DFT results

formula, space group, theory, result
BaCa2Zn4 intermetallic, No. 71, DFT (r2SCAN), PDOS(EF) of barium 5d orbitals per eV per atom of Ba 1.11; PDOS(EF) of calcium 3d orbitals per eV per atom of Ca 0.67; PDOS(EF) of zinc 3d orbitals per eV per atom of Zn 0.005
YPd4Si2, P42/mnm, DFT (r2SCAN), PDOS(EF) of yttrium 4d orbitals per eV per atom of Y 0.62; PDOS(EF) of palladium 4d orbitals per eV per atom of Pd 0.28; PDOS(EF) of silicon 3p orbitals per eV per atom of Si 0.48
La2Pd4GeP3, P4mm, DFT (r2SCAN), PDOS(EF) of lanthanum 5d orbitals per eV per atom of La 0.38; PDOS(EF) of lanthanum 4f orbitals per eV per atom of La 0.099; PDOS(EF) of palladium 4d orbitals per eV per atom of Pd 0.26; PDOS(EF) of germanium 4s orbitals per eV per atom of Ge 0.038; PDOS(EF) of germanium 4p orbitals per eV per atom of Ge 0.39; PDOS(EF) of phosphorus 3p orbitals per eV per atom of P 0.26
MnAu intermetallic, No. 123, DFT (r2SCAN), PDOS(EF) of manganese 3d orbitals per eV per atom of Mn 0.27; PDOS(EF) of gold 5d orbitals per eV per atom of Au 0.059